DFT results

[DFT-LDA] SnSeTe (space group P3m1), -2.25% uniaxial strain along [1-100]: calculated electronic band gap = 0.00 eV
[DFT (PBEsol)] Ti4CN3 (space group #47), P = 12 GPa: distance from C to its farthest first-shell neighbor = 2.101 Å, ΔV/V_0 = -3.721 %